| Crystal | Case | Method | Remark | Shortest bond from adsorbate H to surface Co [Å] | H-H bond length within the adsorbate [Å] |
|---|---|---|---|---|---|
| H2 adsorbed on Co/Si-terminated CoSi(100) precovered with 8.5 Cl per nm² | 1.17 nm² cell | rev-vdW-DF2 | the surface itself rearranges | 1.62 | 0.85 |